When I6K2NaU (Fm-3m) is calculated with CAM-B3LYP, the magnetization M is 0.30 μ_B/atom.
When NbSSe2Te3Zr2 (Cm) is calculated with HSE06+D3(BJ), the calculated E_gap is 0.00 eV.
We ran PET-OMAD-S (machine-learned potential) on Ba2La2S5 (Ima2) and found that its cell volume per atom is 32.0 Å³/atom.
When Ir6Pt (C2/m) is calculated with HSE06 (remark: without LO-TO splitting), the highest optical phonon frequency at Γ is 192 cm-1.
We ran r²SCAN on As2CdCoMgO8 (P1) ((001) in-plane biaxial strain of -0.8%) and found that its magnetization M is 0.23 μ_B/atom.
When atokite (Pd3Sn) ((111) in-plane biaxial strain of +3%) is calculated with LDA, the E_strained − E_unstrained is 24.52 meV per atom and the mean in-plane normal stress in the tension-positive convention is 7.872 GPa.
When Cr3Pt4 (I4/mmm) is calculated with AM05, the mean density of states in a window of roughly ±0.2 eV centred on EF is 1.021 states/eV per atom.
We ran PET-MAD-S 1.6 (machine-learned potential) on CuTa (R-3m) (remark: without LO-TO splitting) and found that its highest optical phonon frequency at Γ is 210 cm-1.
We ran PBEsol on Hg4MnSe4Te (I-4) and found that its mass per unit volume is 7.500 g/cm3, its ⟨dNN⟩ is 2.587 Å, its length of lattice vector a is 9.691 Å, its c-axis lattice parameter is 6.133 Å and its average nearest-neighbor distance at the 4-coordinate Hg site is 2.702 Å.
We ran SevenNet-0 (machine-learned potential) on NiGe3S4 (Pmmm) and found that its softest optical mode frequency at q = 0 (negative if unstable) is -186.0 cm-1.
We ran r²SCAN on RaO (Fm-3m) and found that its cell volume per atom is 23.5 Å³/atom.
When KLaO6Ti2 (Amm2) (using the KLaHf2O6 cell parameters) is calculated with PBEsol, the average electron effective mass is 2.03 mₑ.
We ran r²SCAN on CaGa4O7 (C2/c) (under uniaxial strain of +1.6% in the [100] direction) and found that its distance from Ca to its farthest first-shell neighbor is 2.387 Å and its average transverse strain is -0.508 %.
When Ag2AlGaS6Zn2 (P1) is calculated with r²SCAN, the average electron effective mass is 0.21 mₑ.
When Ni4Pd3Pt (I4/mmm) is calculated with PBEsol (remark: without LO-TO splitting), the highest optical phonon frequency at Γ is 256 cm-1.
We ran r²SCAN on TaW7 (P4/mmm) (+2% (100) biaxial strain, out-of-plane dimension fixed) and found that its mean density of states in a window of roughly ±0.2 eV centred on EF is 0.340 states/eV per atom, its E_strained − E_unstrained is 26.80 meV per atom and its mean in-plane normal stress in the tension-positive convention is 12.70 GPa.
When C8Si5Ta3 (P3m1) is calculated with PBEsol, the cell volume per atom is 11.7 Å³/atom.
We ran LDA on Sc2InS (R-3m) (+1.5% uniaxial strain along [1-100]) and found that its cell volume per atom is 19.7 Å³/atom.
We ran sX-LDA on BaO12Sc2Te4 (P-1) (-3.6% [100] uniaxial strain, lateral dimensions fixed) and found that its calculated lowest direct bandgap is 4.557 eV and its median optical excitation energy is 8.559 eV.
We ran PET-OMat-S (machine-learned potential) on Ge2W (I4/mmm) and found that its E_form is 0.07 eV atom⁻¹.
When CsH2I4K (I422) is calculated with SCAN, the E_form is -0.98 eV atom⁻¹.
We ran r2SCAN+rVV10 on TaRuFeTl (F-43m) and found that its cell volume per atom is 15.4 Å³/atom.
When BaBrSe (Immm) (using the BaSBr cell parameters) is calculated with PBEsol, the calculated E_gap is 1.50 eV.
When AsO2 (C2/c) is calculated with PBEsol, the mean first-shell distance ⟨R⟩ for the As site is 1.898 Å.